## a-Al₂O₃ (7.2 OH/nm²), WOCl4 adsorbed, supercell area of 1.11 nm²
r2SCAN+rVV10 results
remark: includes a surface proton's move; one patch of a glass that a learned potential made; the slab has a lower form
minimum W(molecule)–O(surface) distance: 2.02 Å
minimum Cl(molecule)–H(surface) distance: 2.09 Å
minimum O(molecule)–H(surface) distance: 2.17 Å
largest relative W–Cl bond length change (elongation) in the adsorbed molecule: 12 %
sum of the Bader net atomic charges over the adsorbed molecule: -0.21 e

## a-SiO₂ (4.1 OH/nm²), WCl5 adsorbed, supercell area of 1.45 nm²
r2SCAN+rVV10 results
remark: one patch of a glass that a learned potential made; the slab has a lower form
minimum W(molecule)–O(surface) distance: 2.20 Å
minimum Cl(molecule)–H(surface) distance: 2.15 Å
largest relative W–Cl bond length change (elongation) in the adsorbed molecule: 5 %
sum of the Bader net atomic charges over the adsorbed molecule: -0.04 e